| crystal | symmetry | case | method | remark | result |
|---|---|---|---|---|---|
| gas-phase reaction N2H4 → 2 NH2 | - | - | RPBE//PBE0-D3(BJ) | not checked against measurements | reaction enthalpy at 298 K 250.0 kJ/mol |
| beta-Si3N4 | P63/m | vacancy of N next to a vacancy of Si, charge +1, spin 1, on the N site with 3 Si at a mean 1.73 Å, about C1 symmetry, nucleus: Si with 4 N at 1.70 to 1.75 Å, 1.7 Å from the atom with the most spin | DD-PBE0 on HSE06 geometries | - | net spin on the atom (in its Voronoi cell) 0.000 electrons |
| α-cristobalite SiO2(101) with 4.9 single silanols per nm² | - | etch step (*O)3Si(SH) + HCl(g) → (*O)3SiCl + H2S(g) (HCl replacing SH), 1.63 nm² cell | RPBE//r²SCAN+rVV10 | r2SCAN+rVV10 missed its lab check on barriers; a higher saddle may lie on the way; a lower path may exist; the saddle covers only a later part of the step; the saddle covers only part of the step | reverse barrier (from the adsorbed products) 1.76 eV |
| rutile tin dioxide | P4_2/mnm | N_O center, charge 0, spin 1/2, about C2v symmetry, nucleus: Sn with 5 O at 2.03 to 2.07 Å and 1 N at 2.10 Å, 2.1 Å from the atom with the most spin | DD-PBE0 on HSE06 geometries | the isotropic part lacks core polarization | isotropic ¹¹⁹Sn hyperfine coupling a 309 MHz; axial ¹¹⁹Sn hyperfine coupling b (A∥ = a + 2b) 9.15 MHz |
| tetragonal (P42/nmc) HfO2 with Y on 12.5% of the cation sites, Ce on 6.25% of the cation sites and compensating vacancies on 3.12% of the O sites | - | stress-free, one quasi-random Hf26Y4Ce2O62 cell | r2SCAN | the same calculation in r2SCAN+rVV10 missed its lab check; the tetragonal cell is distorted, and is tetragonal only on average; linear only in small fields; functionals disagree widely | mean static permittivity (at fixed strain) 26.4; lowest principal static permittivity (at fixed strain) 22.2; middle principal static permittivity (at fixed strain) 27.0; highest principal static permittivity (at fixed strain) 30.1 |
| [In(H2O)6]³⁺(aq) + H3SiO4⁻(aq) ⇌ [In(H3SiO4)(H2O)5]²⁺(aq) + H2O | - | ligand, in any protonation state: silicate | r²SCAN-D4/SMD//B3LYP-D4 with no outer waters | the same calculation in ωB97M-V/SMD missed its lab check; the method's mean absolute error on like measurements is 8.8 log units | log10 of the binding constant at 25 °C 18.0 |
| gaseous Zr(iPr)(OMe)3⁻ | - | doublet, anion of: isopropyltrimethoxozirconium | ωB97X-D3(BJ) | the ion is at best metastable | lowest Hirshfeld spin population on one methoxo ligand 0.03; highest Hirshfeld spin population on one methoxo ligand 0.05 |
| P42/nmc tetragonal Hf0.5Zr0.5O2:(Nb,N), Nb on 6.25% of cation sites, N on 3.12% of anion sites | - | fully relaxed, single Hf15Zr15Nb2O62N2 SQS | r2SCAN | the same calculation in r2SCAN+rVV10 missed its lab check; the tetragonal cell is distorted, and is tetragonal only on average; functionals disagree widely | mean static permittivity (at fixed strain) 40.5; lowest principal static permittivity (at fixed strain) 18.9; middle principal static permittivity (at fixed strain) 47.4; highest principal static permittivity (at fixed strain) 55.3 |
| AlMe2Cl adsorbed on bare monoclinic ZrO2(-111) | - | molecular adsorbate, areal density 0.75 nm⁻² | HSE06-D3//r²SCAN+rVV10 | not checked against measurements; counts from the monomer, though the vapour can be largely dimers | adsorption energy (negative if bound) -3.02 eV |
| amorphous HfO2 surface with an initial OH density of 6.7 nm⁻², after uptake of 3.3 HCl nm⁻² | - | reaction HCl(g) → HCl(surface, split or whole), 1.20 nm² supercell | RPBE//r²SCAN+rVV10 | not checked against measurements; a rebuilt layer, which a real surface needn't reach; one patch of a glass that a learned potential made | mean reaction energy (from zero up to this coverage) -0.69 eV; mean reaction energy (from 1.7 per nm² up to this coverage) -0.61 eV |
| fluorinated α-Al2O3(0001), with 15.3 F per nm² | - | ligand transfer F* + SiCl3(CH3) → Cl* + SiFCl2(CH3), which hands Cl to a top Al atom (originally bonded to 3 O and 3 F), 1.37 nm² cell | transition-state theory on r²SCAN+rVV10 | this method missed its lab check on barriers; a higher saddle may lie on the way; a surface atom is also pulled from its site | log10 of the rate of crossing the barrier in s⁻¹ (from the gas at 1 Torr, per free site, 150 °C) -32.0; log10 of the rate of crossing the barrier in s⁻¹ (from the gas at 1 Torr, per free site, 250 °C) -25.6; log10 of the rate of crossing the barrier in s⁻¹ (from the gas at 1 Torr, per free site, 350 °C) -21.2; log10 of the rate constant of crossing the barrier in s⁻¹ (from the adsorbed state, 150 °C) -24.0; log10 of the rate constant of crossing the barrier in s⁻¹ (from the adsorbed state, 250 °C) -17.1; log10 of the rate constant of crossing the barrier in s⁻¹ (from the adsorbed state, 350 °C) -12.3 |
| aqueous cleavage of the Ga-N bond of Ga(OH)2(H2O)-NHGa(OH)2(H2O) (a cluster model of GaN) by H2O2 (keeping its O-O bond) | - | with 3 extra explicit water molecules and 1 M etchant, route where the new group first attaches to the metal | PBE0-D3(BJ)/SMD//B3LYP-D4 | this method missed its lab check; the metal has fewer neighbors than in many solids, so may react far more easily than its film; the metal may hold too few waters; ωB97M-V's barriers on metals are below measured ones; forms with a further bridge, which can be much lower, were left out | Gibbs energy barrier at 25 °C (largest rise from the reactants or any minimum reached first) 77.5 kJ/mol; log10 of the Eyring rate per bond in s⁻¹ (25 °C, 1 mol/L of etchant) -0.8 |